bare Ru(0001), reaction [C4H9S]* + Al(iBu)3 → iBu* + [C4H9S]Al(iBu)2 (Al(iBu)3 = triisobutylaluminium) at a full inhibitor layer of butanethiol (bound by BuSH → C4H9S* + ½ H2; 5.7 per nm²), less one molecule per cell,, 1.57 nm² cell, gas at 10 Pa by transition-state theory on optB88-vdW//r2SCAN+rVV10 (remark: not checked against measurements; a higher saddle may lie on the way; an inhibitor lifts off the surface, over an unknown barrier; an unconfirmed saddle; the separated products may be too high; with estimated vibrations) => log10 of net reaction events per site per second at 150 °C, disregarding competing reactions -14.1, log10 of net reaction events per site per second at 250 °C, disregarding competing reactions -11.3, log10 of net reaction events per site per second at 350 °C, disregarding competing reactions -9.7
hydroxylated monoclinic HfO2(-111), with 2.3 terminal OH and 2.3 bridging OH per nm², reaction MoO2Cl2 → MoO2Cl* + Cl* at a full inhibitor layer of (dimethylamino)trimethylsilane (bound by SiMe3(NMe2) + H* → SiC3H9* + C2H7N; 3.1 per nm²), 1.31 nm² cell, gas at 10 Pa by transition-state theory on rev-vdW-DF2//r2SCAN+rVV10 (remark: not checked against measurements; from a constrained structure, not a true saddle; the top may be a constrained point on the way into the layer; the top of the way in, as none of the reaction's own was located; with estimated vibrations) => Arrhenius activation energy of the reaction from the adsorbed state at 400 °C 0.86 eV, common logarithm of the forward reaction rate coefficient (per second, from the adsorbed state) at 400 °C 4.7, log10 of the site-normalized forward reaction rate in s⁻¹ at 400 °C, treating the reaction as irreversible -6.5
bare Cu(100) surface, reaction Ru(tmm)(CO)3 → Ru(tmm)(CO)2* + CO* (Ru(tmm)(CO)3 = tricarbonyl(trimethylenemethane)ruthenium), 1.01 nm² cell, gas at 10 Pa by transition-state theory on optB88-vdW//r2SCAN+rVV10 (remark: r2SCAN+rVV10 missed its lab check on sticking probabilities; a higher saddle may lie on the way; the adsorbed molecule has a nearly broken bond; the product can fall back, so it assumes a further step that takes 1 s) => log10 of net reaction events per site per second at 150 °C, disregarding competing reactions 1.4, log10 of net reaction events per site per second at 250 °C, disregarding competing reactions 1.1, log10 of net reaction events per site per second at 350 °C, disregarding competing reactions -0.9, log10 of net reaction events per site per second at 450 °C, disregarding competing reactions -2.5
bare TiN(100), reaction Mo(CO)6 → Mo(CO)5* + CO* at a full inhibitor layer of butyltrihydroxysilane (bound by Si(nBu)(OH)3 → SiC4H11O3* + ½ H2; 5.6 per nm²), less one molecule per cell,, 1.78 nm² cell by optB88-vdW//r2SCAN+rVV10 (remark: not checked against measurements; a surface atom is drawn up, over an unknown barrier; from a constrained structure, not a true saddle; its electronic state is in doubt) => TS energy relative to separated reactants 5.61 eV, barrier height measured from the adsorbed state 6.42 eV, ETS(inhibited) − ETS(uninhibited), each at its best site 6.43 eV